Calculated properties

Compound; Symmetry; Method; Density [g/cm³]; Energy above competing phases [meV/atom]; Cohesive energy [eV/atom]
Pt1 Rb2; Fm-3m; DFT-r2SCAN; 5.01; 123; 2.41